CuIn [I4/m] / r²SCAN+SOC (remark: doubtful: it includes the strain energy of another functional's geometry) / formation energy: 0.05 eV/atom
RbHS [P21/m] / r2SCAN / formation energy: -0.92 eV/atom; vs experimental value: RbHS (R-3m): formation enthalpy -62.4 kcal/mol (298 K)
K2PdSSe [Cm] / LDA (remark: doubtful: it includes the strain energy of another functional's geometry) / formation energy: -1.03 eV/atom
CsRbPtBi2 [Cmcm] / SCAN+rVV10 (remark: doubtful: it includes the strain energy of another functional's geometry) / formation energy: -0.44 eV/atom
Ta2MoS5Se [Cm] / r²SCAN+D3(BJ) / formation energy: -1.14 eV/atom
YCuO3 [Pbcm] / r2SCAN / formation energy: -2.31 eV/atom
Mg3Bi2 [R-3c] / MS-PBEl (remark: doubtful: it includes the strain energy of another functional's geometry) / formation energy: -0.18 eV/atom; vs experimental value: Mg3Bi2 (P-3m1): formation enthalpy -126.8 kJ/mol
La3GaO [P4/mmm] / rMS-RPBEl (remark: doubtful: it includes the strain energy of another functional's geometry) / formation energy: -1.28 eV/atom
Cd2AgInS4 [Cm] / PET-MAD-S 1.6 (machine-learned potential) / formation energy: -0.69 eV/atom
Sr3InAlSi2 [Imm2] / PET-MAD-S 1.6 (machine-learned potential) / formation energy: -0.51 eV/atom
Co2Ni [I4/mmm] / PBEsol / formation energy: 0.01 eV/atom
Rb8SiGeO8 [P1] / PBEsol / formation energy: -1.86 eV/atom